Computed values

| Formula | Symmetry | Functional | Remark | Energy of mixing from NiGe and NiSi in the Pnma structure [meV/atom] |
|---|---|---|---|---|
| monoclinic Ni4Si3Ge | Pm | DFT (PBEsol) | doubtful: it includes the strain energy of another functional's geometry | 7.064 |